[HSE06 on r2SCAN geometries] amorphous In-Ga-Zn oxide (In:Ga:Zn = 3:1:2), O atom (neighbours Ga at 1.85 Å (which has 4 O), Zn at 1.90 Å (4 O), Zn at 2.00 Å (4 O); 2.37 Å from the defect) at interstitial H (charge 0; as H on metal; nearest metals Zn at 1.9 Å, In at 2.0 Å, Ga at 2.6 Å, In at 2.9 Å and Zn at 3.0 Å) (remark: a learned potential made the glass; the structure isn't a minimum in HSE06; this form is never the stable one in HSE06): s-like net spin within the atom's PAW radius = 0.003 electrons, l = 1 projected spin population in the atom's PAW augmentation sphere = 0.091 electrons
[r2SCAN] am-InGaZnO4, Ga atom (neighbours O at 1.83, 1.83, 1.86 and 1.89 Å; nearest metal Zn at 2.92 Å; 4.07 Å from the defect) at interstitial H (charge 0; as H on metal; nearest metals Zn at 1.8 Å, Zn at 2.7 Å, Ga at 3.0 Å, Ga at 3.3 Å and Ga at 3.3 Å) (remark: a learned potential made the glass; this form is never the stable one in HSE06): s-like net spin within the atom's PAW radius = 0.000 electrons, l = 1 projected spin population in the atom's PAW augmentation sphere = 0.003 electrons, atomic d spin population ρd within the PAW radius = 0.003 electrons
[r2SCAN] a-In-Zn-O (cation ratio In:Zn = 5:1), Zn atom (neighbours O at 1.94, 2.03 and 2.07 Å; H at 1.72 and 1.77 Å; nearest metal Zn at 2.82 Å; 1.72 Å from the defect) at an O vacancy holding two H (charge +1; as two H on metals; the missing O was bonded to 4 In and 1 Zn; nearest metals Zn at 1.9 Å, In at 2.4 Å, In at 2.6 Å, In at 2.8 Å and In at 2.8 Å) (remark: a learned potential made the glass; the structure isn't a minimum in HSE06; this form is never the stable one in HSE06): s-like net spin within the atom's PAW radius = -0.013 electrons, l = 1 projected spin population in the atom's PAW augmentation sphere = -0.006 electrons, atomic d spin population ρd within the PAW radius = 0.070 electrons
[r2SCAN] amorphous In-Ga-Zn oxide (In:Ga:Zn = 1:1:2), Ga atom (neighbours O at 1.81, 1.83 and 1.87 Å; nearest metal Zn at 2.77 Å; 1.87 Å from the defect) with the most spin in its sphere at an O vacancy (charge +1; the missing O was bonded to 1 In, 1 Ga and 2 Zn; nearest metals Ga at 1.9 Å, Zn at 1.9 Å, In at 2.1 Å, Zn at 2.4 Å and In at 3.3 Å) (remark: a learned potential made the glass; it may ionize in a larger cell; this form is never the stable one in HSE06): s-like net spin within the atom's PAW radius = 0.053 electrons, l = 1 projected spin population in the atom's PAW augmentation sphere = 0.075 electrons, atomic d spin population ρd within the PAW radius = 0.013 electrons
[LAK on r2SCAN geometries] a-In-Ga-O (cation ratio In:Ga = 1:1), O atom (neighbours Ga at 1.83 Å (which has 3 O), In at 2.14 Å (5 O), In at 2.21 Å (6 O); 2.89 Å from the defect) at an O vacancy (charge +1; the missing O was bonded to 3 Ga; nearest metals Ga at 1.9 Å, Ga at 2.1 Å, Ga at 2.3 Å, Ga at 3.3 Å and In at 3.4 Å) (remark: a learned potential made the glass; the structure isn't a minimum in HSE06; it may ionize in a larger cell; this form is never the stable one in HSE06): s-like net spin within the atom's PAW radius = 0.005 electrons, l = 1 projected spin population in the atom's PAW augmentation sphere = 0.043 electrons
[r2SCAN] amorphous In-Ga-Zn-O (In:Ga:Zn = 1:3:6), In atom (neighbours O at 2.11, 2.12, 2.15 and 2.21 Å; nearest metal Ga at 3.24 Å; 2.31 Å from the defect) with the most spin in its sphere at an O vacancy (charge +1; the missing O was bonded to 3 In and 1 Zn; nearest metals In at 2.3 Å, Zn at 2.5 Å, In at 2.5 Å, In at 2.6 Å and In at 3.0 Å) (remark: a learned potential made the glass; it may ionize in a larger cell; this form is never the stable one in HSE06): s-like net spin within the atom's PAW radius = 0.094 electrons, l = 1 projected spin population in the atom's PAW augmentation sphere = 0.033 electrons, atomic d spin population ρd within the PAW radius = 0.007 electrons
[r2SCAN] amorphous In-Zn oxide (In:Zn = 1:3), Zn atom (neighbours O at 1.93, 1.93, 1.99 and 2.04 Å; nearest metal Zn at 2.69 Å; 2.54 Å from the defect) at interstitial H (charge 0; as H on metal; nearest metals Zn at 1.7 Å, Zn at 2.1 Å, Zn at 2.5 Å, Zn at 2.8 Å and Zn at 3.1 Å) (remark: a learned potential made the glass; the structure isn't a minimum in HSE06; this form is never the stable one in HSE06): s-like net spin within the atom's PAW radius = -0.002 electrons, l = 1 projected spin population in the atom's PAW augmentation sphere = -0.002 electrons, atomic d spin population ρd within the PAW radius = 0.005 electrons
[HSE06 on r2SCAN geometries] am-Ga2O3, Ga atom (neighbours O at 1.83, 1.89, 1.91 and 1.96 Å; nearest metal Ga at 3.00 Å; 1.88 Å from the defect) at an O vacancy (charge +1; the missing O was bonded to 3 Ga; nearest metals Ga at 1.6 Å, Ga at 1.9 Å, Ga at 2.3 Å, Ga at 3.0 Å and Ga at 3.7 Å) (remark: a learned potential made the glass; this form is never the stable one in HSE06): s-like net spin within the atom's PAW radius = 0.019 electrons, l = 1 projected spin population in the atom's PAW augmentation sphere = 0.025 electrons, atomic d spin population ρd within the PAW radius = 0.012 electrons
[r2SCAN] a-In-Zn-O (cation ratio In:Zn = 1:2), In atom (neighbours O at 2.08, 2.12, 2.16, 2.17 and 2.22 Å; nearest metal In at 3.13 Å; 6.92 Å from the defect) at an O vacancy (charge +1; the missing O was bonded to 2 In and 2 Zn; nearest metals Zn at 2.1 Å, Zn at 2.2 Å, In at 2.3 Å, In at 2.6 Å and Zn at 3.3 Å) (remark: a learned potential made the glass; it may ionize in a larger cell; this form is never the stable one in HSE06): s-like net spin within the atom's PAW radius = 0.006 electrons, l = 1 projected spin population in the atom's PAW augmentation sphere = 0.003 electrons, atomic d spin population ρd within the PAW radius = 0.001 electrons
[HSE06 on r2SCAN geometries] a-In-Ga-O (cation ratio In:Ga = 1:2), Ga atom (neighbours O at 1.80, 1.82, 1.91 and 2.06 Å; H at 1.94 Å; nearest metal Ga at 2.85 Å; 1.85 Å from the defect) at an O vacancy holding two H (charge +1; as H2; the missing O was bonded to 4 Ga; nearest metals Ga at 1.9 Å, Ga at 2.2 Å, Ga at 2.3 Å, Ga at 2.3 Å and Ga at 3.3 Å) (remark: a learned potential made the glass; this form is never the stable one in HSE06): s-like net spin within the atom's PAW radius = 0.009 electrons, l = 1 projected spin population in the atom's PAW augmentation sphere = 0.023 electrons, atomic d spin population ρd within the PAW radius = 0.010 electrons
[LAK on r2SCAN geometries] amorphous In-Ga-Zn-O (In:Ga:Zn = 1:2:1), O atom (neighbours Ga at 1.89 Å (which has 4 O), Zn at 2.06 Å (4 O), In at 2.13 Å (6 O), Zn at 2.28 Å (5 O); 2.31 Å from the defect) at interstitial H (charge 0; as H on metal; nearest metals Zn at 1.7 Å, Ga at 2.3 Å, Ga at 2.6 Å, Ga at 2.9 Å and Ga at 3.0 Å) (remark: a learned potential made the glass; this form is never the stable one in HSE06): s-like net spin within the atom's PAW radius = 0.007 electrons, l = 1 projected spin population in the atom's PAW augmentation sphere = 0.101 electrons
[r2SCAN] amorphous In-Ga oxide (In:Ga = 3:1), O atom (neighbours Ga at 1.86 Å (which has 3 O), In at 2.21 Å (6 O), In at 2.27 Å (5 O); 3.04 Å from the defect) at an O vacancy (charge +1; the missing O was bonded to 2 In and 1 Ga; nearest metals Ga at 1.8 Å, In at 2.5 Å, In at 2.6 Å, Ga at 2.9 Å and In at 3.6 Å) (remark: a learned potential made the glass; it may ionize in a larger cell; this form is never the stable one in HSE06): s-like net spin within the atom's PAW radius = 0.005 electrons, l = 1 projected spin population in the atom's PAW augmentation sphere = 0.057 electrons
[LAK on r2SCAN geometries] a-In-Zn-O (cation ratio In:Zn = 1:1), In atom (neighbours O at 2.16, 2.22, 2.22, 2.25, 2.26 and 2.28 Å; nearest metal Zn at 2.89 Å; 4.84 Å from the defect) at an O vacancy (charge +1; the missing O was bonded to 1 In and 2 Zn; nearest metals Zn at 1.7 Å, Zn at 2.0 Å, In at 2.4 Å, In at 3.4 Å and Zn at 3.6 Å) (remark: a learned potential made the glass; the structure isn't a minimum in HSE06; it may ionize in a larger cell; this form is never the stable one in HSE06): s-like net spin within the atom's PAW radius = 0.004 electrons, l = 1 projected spin population in the atom's PAW augmentation sphere = 0.000 electrons, atomic d spin population ρd within the PAW radius = 0.000 electrons
[r2SCAN] a-Ga-Zn-O (cation ratio Ga:Zn = 5:1), Ga atom (neighbours O at 1.85, 1.87, 1.87 and 1.91 Å; H at 2.02 Å; nearest metal Ga at 3.07 Å; 2.02 Å from the defect) at interstitial H (charge 0; as H on metal; nearest metals Ga at 2.0 Å, Ga at 2.4 Å, Ga at 2.9 Å, Ga at 3.0 Å and Ga at 3.0 Å) (remark: a learned potential made the glass; this form is never the stable one in HSE06): s-like net spin within the atom's PAW radius = -0.003 electrons, l = 1 projected spin population in the atom's PAW augmentation sphere = 0.005 electrons, atomic d spin population ρd within the PAW radius = 0.017 electrons
[HSE06 on r2SCAN geometries] a-Ga-Zn-O (cation ratio Ga:Zn = 1:5), Ga atom (neighbours O at 1.80, 1.82, 1.83 and 1.93 Å; nearest metal Zn at 3.00 Å; 4.48 Å from the defect) at an O vacancy (charge +1; the missing O was bonded to 5 Zn; nearest metals Zn at 2.2 Å, Zn at 2.2 Å, Zn at 2.3 Å, Zn at 2.4 Å and Zn at 2.7 Å) (remark: a learned potential made the glass; it may ionize in a larger cell; this form is never the stable one in HSE06): s-like net spin within the atom's PAW radius = 0.002 electrons, l = 1 projected spin population in the atom's PAW augmentation sphere = 0.003 electrons, atomic d spin population ρd within the PAW radius = 0.001 electrons
[r2SCAN] amorphous In-Ga-Zn oxide (In:Ga:Zn = 4:2:3), H atom (neighbours Zn at 1.78 Å (which has 4 O); nearest O at 2.09 and 2.16 Å) with the most spin in its sphere at interstitial H (charge 0; as H on metal; nearest metals Zn at 1.8 Å, Ga at 2.6 Å, Zn at 2.8 Å, In at 2.8 Å and In at 3.1 Å) (remark: a learned potential made the glass; the structure isn't a minimum in HSE06; this form is never the stable one in HSE06): s-like net spin within the atom's PAW radius = 0.258 electrons
[HSE06 on r2SCAN geometries] amorphous In-Ga-Zn-O (In:Ga:Zn = 1:4:1), Zn atom (neighbours O at 1.89, 1.89, 2.15 and 2.32 Å; nearest metal Ga at 2.79 Å; 4.29 Å from the defect) at an O vacancy (charge +1; the missing O was bonded to 1 In and 2 Ga; nearest metals Ga at 1.7 Å, Ga at 2.2 Å, In at 2.5 Å, Ga at 3.1 Å and Ga at 3.4 Å) (remark: a learned potential made the glass; this form is never the stable one in HSE06): s-like net spin within the atom's PAW radius = 0.003 electrons, l = 1 projected spin population in the atom's PAW augmentation sphere = 0.001 electrons, atomic d spin population ρd within the PAW radius = 0.001 electrons
[HSE06 on r2SCAN geometries] amorphous In-Ga-Zn-O (In:Ga:Zn = 2:3:1), In atom (neighbours O at 2.10, 2.17, 2.23 and 2.36 Å; H at 1.80 Å; nearest metal Ga at 3.17 Å; 1.8 Å from the defect) at an O vacancy holding one H (charge 0; as H on metal; the missing O was bonded to 1 In, 1 Ga and 1 Zn; nearest metals In at 1.9 Å, Zn at 2.1 Å, Ga at 2.3 Å, In at 3.3 Å and In at 3.4 Å) (remark: a learned potential made the glass; it may ionize in a larger cell; this form is never the stable one in HSE06): s-like net spin within the atom's PAW radius = -0.012 electrons, l = 1 projected spin population in the atom's PAW augmentation sphere = 0.004 electrons, atomic d spin population ρd within the PAW radius = 0.011 electrons
[HSE06 on r2SCAN geometries] amorphous In-Ga-Zn-O (In:Ga:Zn = 2:1:1), In atom (neighbours O at 2.08, 2.10, 2.12 and 2.14 Å; nearest metal Ga at 2.99 Å; 1.84 Å from the defect) at an O vacancy holding one H (charge 0; as H on metal; the missing O was bonded to 3 In and 1 Zn; nearest metals Ga at 1.7 Å, In at 1.8 Å, In at 2.3 Å, Zn at 2.9 Å and In at 3.6 Å) (remark: a learned potential made the glass; this form is never the stable one in HSE06): s-like net spin within the atom's PAW radius = 0.021 electrons, l = 1 projected spin population in the atom's PAW augmentation sphere = 0.020 electrons, atomic d spin population ρd within the PAW radius = 0.011 electrons
[HSE06 on r2SCAN geometries] amorphous In-Ga-Zn oxide (In:Ga:Zn = 1:1:4), Zn atom (neighbours O at 1.91, 1.98 and 1.99 Å; nearest metal Ga at 2.71 Å; 2.99 Å from the defect) at an O vacancy holding one H (charge 0; as H on metal; the missing O was bonded to 2 Ga and 2 Zn; nearest metals Zn at 1.4 Å, Ga at 1.9 Å, Ga at 2.3 Å, Zn at 2.6 Å and Zn at 3.0 Å) (remark: a learned potential made the glass; this form is never the stable one in HSE06): s-like net spin within the atom's PAW radius = 0.044 electrons, l = 1 projected spin population in the atom's PAW augmentation sphere = 0.058 electrons, atomic d spin population ρd within the PAW radius = 0.016 electrons
[r2SCAN] amorphous In-Ga-Zn oxide (In:Ga:Zn = 2:1:2), In atom (neighbours O at 2.14, 2.14, 2.15, 2.16 and 2.18 Å; nearest metal Zn at 2.93 Å; 4.56 Å from the defect) at an O vacancy (charge +1; the missing O was bonded to 2 In and 1 Zn; nearest metals In at 2.0 Å, In at 2.1 Å, Zn at 2.3 Å, Zn at 2.9 Å and Ga at 3.6 Å) (remark: a learned potential made the glass; it may ionize in a larger cell; this form is never the stable one in HSE06): s-like net spin within the atom's PAW radius = 0.004 electrons, l = 1 projected spin population in the atom's PAW augmentation sphere = 0.000 electrons, atomic d spin population ρd within the PAW radius = 0.000 electrons
[LAK on r2SCAN geometries] amorphous Ga-Zn oxide (Ga:Zn = 1:2), O atom (neighbours Zn at 1.94 Å (which has 4 O), Zn at 1.99 Å (4 O), Zn at 2.02 Å (4 O), Zn at 2.06 Å (5 O); 2.35 Å from the defect) at interstitial H (charge 0; as H on metal; nearest metals Zn at 1.7 Å, Zn at 1.8 Å, Zn at 1.9 Å, Zn at 2.8 Å and Zn at 3.5 Å) (remark: a learned potential made the glass; the structure isn't a minimum in HSE06; this form is never the stable one in HSE06): s-like net spin within the atom's PAW radius = 0.006 electrons, l = 1 projected spin population in the atom's PAW augmentation sphere = 0.131 electrons
[r2SCAN] amorphous In-Ga-Zn-O (In:Ga:Zn = 5:1:6), O atom (neighbours Zn at 1.95 Å (which has 3 O), Zn at 2.15 Å (4 O), In at 2.18 Å (6 O), Zn at 2.20 Å (4 O); 2.6 Å from the defect) at an O vacancy holding one H (charge 0; as H on metal; the missing O was bonded to 2 In and 2 Zn; nearest metals Zn at 1.9 Å, Zn at 2.1 Å, In at 2.1 Å, In at 2.3 Å and In at 3.7 Å) (remark: a learned potential made the glass; this form is never the stable one in HSE06): s-like net spin within the atom's PAW radius = 0.003 electrons, l = 1 projected spin population in the atom's PAW augmentation sphere = 0.074 electrons
[HSE06 on r2SCAN geometries] amorphous In-Ga-Zn-O (In:Ga:Zn = 3:1:1), In atom (neighbours O at 2.07, 2.07, 2.11, 2.16 and 2.23 Å; nearest metal In at 3.21 Å; 4.39 Å from the defect) at an O vacancy holding one H (charge 0; as H on metal; the missing O was bonded to 3 In and 1 Ga; nearest metals Ga at 1.6 Å, In at 2.3 Å, In at 2.5 Å, In at 3.6 Å and Ga at 3.8 Å) (remark: a learned potential made the glass; it may ionize in a larger cell; this form is never the stable one in HSE06): s-like net spin within the atom's PAW radius = 0.005 electrons, l = 1 projected spin population in the atom's PAW augmentation sphere = 0.001 electrons, atomic d spin population ρd within the PAW radius = 0.001 electrons
[HSE06 on r2SCAN geometries] amorphous In-Ga-Zn-O (In:Ga:Zn = 4:1:1), H atom (neighbours In at 1.78 Å (which has 5 O); nearest O at 2.70 and 2.72 Å) at an O vacancy holding one H (charge 0; as H on metal; the missing O was bonded to 2 In, 1 Ga and 1 Zn; nearest metals Zn at 2.0 Å, In at 2.3 Å, In at 2.3 Å, Ga at 2.3 Å and Ga at 3.3 Å) (remark: a learned potential made the glass; it may ionize in a larger cell; this form is never the stable one in HSE06): s-like net spin within the atom's PAW radius = 0.005 electrons
[HSE06 on r2SCAN geometries] amorphous In-Zn oxide (In:Zn = 2:1), In atom (neighbours O at 2.06, 2.11, 2.12, 2.15 and 2.20 Å; nearest metal In at 3.13 Å; 2.78 Å from the defect) at interstitial H (charge 0; as H on metal; nearest metals Zn at 1.7 Å, Zn at 2.4 Å, In at 2.8 Å, In at 3.1 Å and Zn at 3.2 Å) (remark: a learned potential made the glass; the structure isn't a minimum in HSE06; this form is never the stable one in HSE06): s-like net spin within the atom's PAW radius = -0.002 electrons, l = 1 projected spin population in the atom's PAW augmentation sphere = -0.002 electrons, atomic d spin population ρd within the PAW radius = 0.000 electrons
[r2SCAN] amorphous In-Ga-Zn-O (In:Ga:Zn = 1:3:2), O atom (neighbours Ga at 1.83 Å (which has 4 O), Ga at 1.94 Å (5 O), In at 2.17 Å (5 O); 3.33 Å from the defect) at an O vacancy (charge +1; the missing O was bonded to 2 In and 2 Zn; nearest metals In at 1.9 Å, In at 2.3 Å, Zn at 2.3 Å, Zn at 2.4 Å and Zn at 3.4 Å) (remark: a learned potential made the glass; this form is never the stable one in HSE06): s-like net spin within the atom's PAW radius = 0.005 electrons, l = 1 projected spin population in the atom's PAW augmentation sphere = 0.042 electrons